Within r2SCAN, Ti4ZnAlN2 in P-6m2, #187 is found to have a DOS at the Fermi level of 0.38 per eV per atom.
Within r2SCAN, La3AgGa3Ge2 in P-62m, #189 is found to have a width of the photon-energy range with hyperbolic dispersion of 0.00 eV and an interband ε_2 averaged over 800–2500 nm of 41.
Within r2SCAN, NiAuAl4 in P4/mmm, #123 is found to have an E_f of -0.5 eV/atom.
RbAu4In2 in I4/mcm, #140 was studied in r2SCAN, where its volume-normalized absorption cross section of a small nanosphere in water (400–700 nm) equals 24 μm²/μm³ and its volume-normalized absorption cross section of a small nanosphere in water (700–1350 nm) equals 5.8 μm²/μm³.
Ca3Cu2 in Cmc21, #36 was studied in r2SCAN+rVV10, where its unscreened Drude plasma frequency ħω_p equals 3.49 eV, its lowest principal unscreened plasma frequency equals 3.10 eV, its −ε_1/ε_2 at 633 nm equals 1.6, its opaque-surface solar absorptance α_sol equals 28 %, its VLT (10 nm film) equals 52 % and its interband ε_2 averaged over 800–2500 nm equals 37.
Within r2SCAN, MnCuZn2 in P4/mmm, #123 is found to have a reflectance (λ = 450 nm) of 55 %, a reflectance (λ = 550 nm) of 57 %, a reflectance (λ = 633 nm) of 65 % and a reflectance (λ = 650 nm) of 67 %.
Mg2Rh2Ga3 in C2/m, #12 was studied in r2SCAN, where its reflectance (λ = 450 nm) equals 48 %, its reflectance (λ = 550 nm) equals 52 %, its reflectance (λ = 633 nm) equals 50 % and its reflectance (λ = 650 nm) equals 51 %.
CaGe2NbO7 in C2, #5 was studied in HSE06, where its theoretical direct gap E_g^dir equals 2.21 eV.
Within r2SCAN+U, KMnPaO5 in C2/c, #15 is found to have a m*_DOS (electrons) of 5.3 m_0, an effective density of states in the conduction band at 300 K of 3.1e+20 per cm³, a CB1–CB2 separation within the CBM spin channel of 0.05 eV, a ΔE from CBM to opposite-spin CBM of 1.54 eV, a hole eff. mass of 2.4 m_0 and a hole density-of-states effective mass of 1.4 m_0.
V3OF11 in Pc, #7 was studied in r2SCAN+U+rVV10, where its hole eff. mass (c direction) equals 4.0 m_0 and its hole effective mass along [010] equals 50 m_0.
Within HSE06, BaCa2Bi2 in P-3m1, #164 is found to have a theoretical direct gap E_g^dir of 1.73 eV, a theoretical band gap including spin-orbit coupling of 1.18 eV and a theoretical minimum direct band gap with spin-orbit coupling of 1.32 eV.
ScCoAs2 in P4/nmm was studied in r2SCAN, where its 4p orbital population per As atom (occupied states) equals 3.7 and its barycentre of the filled part of the As 4p band referenced to the Fermi energy equals -4.10 eV.
Within r2SCAN, CrP2O8 in C2/c, #15 is found to have a principal component of the electric field gradient at the chromium site of -6.32 ×10²¹ V/m², an asymmetry parameter of the electric field gradient at Cr of 0.54, a magnitude of C_Q(Cr) of 22.9 MHz, a frequency of the uppermost Cr NQR line of 12.0 MHz, a principal component of the electric field gradient at the phosphorus site of 3.31 ×10²¹ V/m² and an asymmetry parameter of the electric field gradient at P of 0.43.
Bi2(SeO4)(TeO3)2 in C2/c, #15 was studied in HSE06, where its theoretical band-gap energy equals 4.8 eV.
Within r2SCAN, ScPt2Ga in Cmcm is found to have an elastic constant C11 of 177 GPa, an elastic constant C12 of 135 GPa, an elastic constant C13 of 139 GPa, an elastic constant C22 of 197 GPa, an elastic constant C23 of 122 GPa and an elastic constant C33 of 311 GPa.
HfCoP in P21/m, #11 was studied in r2SCAN, where its ρ × λ (worst axis) equals 53.6 ×10⁻¹⁶ Ω m².
Within r2SCAN+rVV10, BaCu2SiSe3S in P1, #1 is found to have a volume per atom of 24 A^3/atom.
Within r2SCAN+rVV10, C13H8Br3CuN2O in Pc, #7 is found to have an energy separation between the two highest valence bands of 0.00 eV.
Within r2SCAN+rVV10, RbEuBr3 in I4/mcm, #140 is found to have an average electron effective mass of 0.37 m_0.
Within r2SCAN, V6Ga2C in I4/mmm, #139 is found to have a perceptual lightness L* of 77, an a* coordinate in CIELAB color space of 2, a CIELAB b* (+ yellow, − blue) of 1 and a chroma C* of 2.
Within r2SCAN, MgZr2Sn in I4/mmm, #139 is found to have a magnitude of C_Q(Zr) of 19.7 MHz, a frequency of the uppermost Zr NQR line of 5.91 MHz, a principal component of the electric field gradient at the tin site of -6.53 ×10²¹ V/m² and an asymmetry parameter of the electric field gradient at Sn of 0.00.
CsMgBr3 (cesium magnesium tribromide) in P63/mmc, #194 was studied in HSE06, where its theoretical band-gap energy equals 5.5 eV.
Within r2SCAN, calcium metagermanate wollastonite in P-1, #2 is found to have a mean atoms-in-molecules (AIM) basin volume for Ca of 12.3 Å^3, a mean atoms-in-molecules (AIM) basin volume for Ge of 8.3 Å^3 and a mean atoms-in-molecules (AIM) basin volume for O of 17.2 Å^3.
Within r2SCAN+rVV10, Zr6CBr12 in R-3, #148 is found to have an energy above the hull (EAH) of 28 meV per atom, an atomization energy per atom of 4.77 eV/atom and a ρ of 5.07 g/cc.
Within HSE06, ZrGeO4 (zirconium germanate) in I41/amd, #141 is found to have a theoretical band-gap energy of 6.3 eV.
Within r2SCAN+rVV10, ScCl4 in C2/m, #12 is found to have a 3d orbital population per Sc atom (occupied states) of 1.5, a 3p orbital population per Cl atom (occupied states) of 5.3 and an occupied Cl 3p band centre relative to the VBM of -2.20 eV.
Within r2SCAN, TiNi3 in P63/mmc is found to have a ρ × λ (worst axis) of 55.3 ×10⁻¹⁶ Ω m².
C11H8N2OPbS in P-1, #2 was studied in HSE06, where its theoretical direct gap E_g^dir equals 3.13 eV, its theoretical band gap including spin-orbit coupling equals 3.04 eV and its theoretical minimum direct band gap with spin-orbit coupling equals 3.08 eV.
Within r2SCAN, Ni2AuSn4 in R-3m, #166 is found to have an E_f of -0.2 eV/atom.
La2Ni2Pt5In in P4/mbm, #127 was studied in r2SCAN, where its volume per atom equals 18 A^3/atom.
Within r2SCAN, CaY in P-3m1, #164 is found to have a μ_0M_s of 0.10 T and a spin polarization at the Fermi level of -32 %.
BaCdV2O7 in Pnma, #62 was studied in r2SCAN, where its volume per atom equals 15 A^3/atom.